Calculated properties

At the HSE06 on r2SCAN geometries level, an In atom (with a share of the trapped electrons; neighbours O at 2.10, 2.17 and 2.22 Å; nearest metal Ga at 2.57 Å; 5.11 Å from the defect) at an O vacancy holding one H (charge -1; as H on metal; the missing O was bonded to 1 In, 1 Ga and 2 Zn; nearest metals Zn at 1.9 Å, Zn at 2.1 Å, In at 2.7 Å, Ga at 2.7 Å and Zn at 3.1 Å) in InGaZnO4 (amorphous) (remark: such values missed their lab check, which had only other elements; a learned potential made the glass; metals trap two of the electrons, and in HSE06 such forms are almost never as stable as charge +1) shows a ¹¹⁵In NMR quadrupolar coupling parameter C_Q of -363 MHz and a η (EFG) of 0.61.